Computed values

Formula; System; Method; Remark; Initial-state chemical shift of the Ga 1s binding energy from its mean in the defect-free film [eV]; Initial-state Ga 1s core-level binding energy shift relative to the same atom in the defect-free structure [eV]
InGaZnO4 (amorphous); "Ga atom (bonded to 4 O; 3.92 Å from the defect) at an O vacancy holding one H (charge -1; as H on metal; the missing O was bonded to 2 In and 2 Zn; nearest metals In at 2.0 Å, Zn at 2.0 Å, In at 2.5 Å, Zn at 2.8 Å and Ga at 3.6 Å)"; r²SCAN; "not checked against measurements; a learned potential made the glass; it may ionize in a larger cell; metals trap two of the electrons, and in HSE06 such forms are almost never as stable as charge +1; without the cell's charged background, about 0.2 eV higher per unit of positive charge; with the core hole its sign may differ"; -0.18; -0.02